First-principles data

ScGeSe<sub>3</sub> in No. 36 by HSE06+SOC → undoped c-axis Seebeck coefficient at 300 K 2 uV/K, undoped c-axis Seebeck coefficient at 600 K 2 uV/K, undoped c-axis Seebeck coefficient at 900 K 1 uV/K